Calculated properties

According to DFT-r2SCAN, Sn substituting for Bi in K2AgBi [Cmcm] (1 in 8) has a net spin moment of the cell of 1 μB and a largest spin moment on one atom of 0.250 μB.

According to DFT-r2SCAN, Hf_Zr⁰ (site 1 of 2) in triclinic Hf3Zr2C3N2 [P1, No. 1] (30-atom cell) has a density of states within about 0.4 eV of the Fermi level of 0.208 states/eV per atom.

According to DFT-HSE06, Se_Sb (site 1 of 3) in monoclinic Ga7P2As2Sb3 [Cm, No. 8] (1 in 9) has a calculated gap between filled and empty levels of 0.000 eV.

At the mBEEF level, the (010) face of monoclinic La2NiAgZn [P2_1/m, No. 11] (9.0 Å film) (remark: doubtful: it includes the strain energy of another functional's geometry) shows a surface energy of 0.90 J/m2.

At the PET-MAD-S 1.6 (machine-learned potential) level, V_Se⁰ (site 2 of 2) in monoclinic Y4CNSe2 [P2/m, No. 10] (32-atom cell, from the pure elements) shows a formation energy of 4.76 eV.

According to MACE-MPA-0 (machine-learned potential), trigonal BaIrGaO6 [P312, No. 149] has a volume of 15.6 Å³/atom.

At the DFT-PBEsol level, cubic Ti3GaC [Pm-3m, No. 221] shows a density of states within about 0.4 eV of the Fermi level of 0.651 states/eV per atom.

According to DFT-PBEsol, the (100) face of tetragonal CoPdSi [P4/nmm, No. 129] (14.0 Å film) has a density of states within about 0.2 eV of the Fermi level of 0.839 states/eV per atom, a spin polarisation near the Fermi level of -36.62 % and a largest spin moment on one atom of 0.810 μB.

At the DFT-r2SCAN level, V_P⁰ in trigonal In2Ga4PSb5 [P3m1, No. 156] (48-atom cell) (remark: doubtful: the moment doesn't fit the electron count, so bands are partly filled on this k-mesh) shows a net spin moment of the cell of 0.771 μB and a largest spin moment on one atom of 0.083 μB.

According to MS-B86bl, a neutral Hg-on-S antisite (next to 4 Hg) in CdHg2S3 [I-4m2] (30-atom cell, from the pure elements) (remark: doubtful: it includes the strain energy of another functional's geometry) has a formation energy of 2.12 eV.

According to DFT-PBEsol, tetragonal Ta2Ni3 [P4/nmm, No. 129] has a volume of 13.3 Å³/atom.

According to GAM, Nb_Ti in orthorhombic TiPtSi [Pnma, No. 62] (1 in 8) has a substitution energy of 0.09 eV.

At the DFT-r2SCAN level, the (110) face of cubic CuInSn [F-43m, No. 216] (8.9 Å film) (remark: doubtful) shows a work function of 4.35 eV.

At the DFT-PBEsol level, Na_In in β-W-type Nb3In (1 in 8) shows a substitution energy of 3.61 eV.

At the DFT-r2SCAN level, Na substituting for Al (1-fold site) in rhombohedral Al4C3 [R-3m] (6.25% Na) shows a lattice constant a of 3.355 Å, a lattice constant c of 25.26 Å, a mean distance from the doped site to its nearest neighbour of 2.154 Å and a change in volume per atom of 2.319 %.

According to DFT-r2SCAN, cubic MgCd3Se4 [P-43m, No. 215] has a calculated band gap of 1.57 eV.

According to DFT-PBEsol, the (11-20) surface of FrScSe2 [P63/mmc] (8.0 Å film) has an ionization potential of 4.12 eV.

At the DFT-r2SCAN level, BaOsCoO6 [P312] shows an electron effective mass of 1.59 m_e.

According to DFT-PBEsol, a neutral Pt vacancy (site 1 of 3) in Pt5Cu3 [R-3m] (32-atom cell) has a density of states within about 0.4 eV of the Fermi level of 0.797 states/eV per atom.

According to mTASK, Nb_V in monoclinic Y2VO5 [C2/c, No. 15] (1 in 4) has a net spin moment of the cell of 4 μB and a largest spin moment on one atom of 1.926 μB.

According to DFT-PBEsol, Pd_Sn⁰ in rhombohedral Pd3AuSn2Sb6 [R-3, No. 148] (24-atom cell, from the pure elements) has a formation energy of 0.71 eV.

At the r2SCAN+rVV10 level, the (110) face of tetragonal Rh8Ni [I4/mmm, No. 139] (22.5 Å film) shows a surface energy of 2.99 J/m2.

At the DFT-r2SCAN level, the (11-20) surface of PrTlTe2 [R-3m] (4.5 Å film) shows an electron affinity of 4.47 eV.

According to DFT (LDA), a thin film exposing the (010) face of OsTe2 (about 13 Å thick, with Se for the outermost Te) has an electron affinity of 4.90 eV.